Calculated properties

r2SCAN run on InP (F-43m), C on In's site at the In core of the 30° Shockley partial, Burgers vector 1/6⟨112⟩, line along ⟨110⟩, glide plane (111), core structure: glide set, with its core atoms paired along the line, one defect per 16.7 Å of line finished: C nearest-neighbour distance at the dislocation core (q = +1) = 1.83 Å, q_Löwdin(C) at the dislocation core, defect charge q = +1 = -0.70 e, lowest-energy site to core center distance (q = +1) = 0.9 Å, excess Voronoi volume, in the undecorated dislocation core, of the lowest-energy site for defect charge +1 = 5.0 %